1. Mg₃Sc₂UN₆ (C2/m, No. 12): r²SCAN shifted to the HSE06 gap calculated onset above band gap 0.18 eV, onset of direct absorption at 10 per μm 3.72 eV, direct absorption at 589 nm 0.00 per μm, efficiency of an ideal solar cell 0.5 μm thick by direct absorption 5.7 %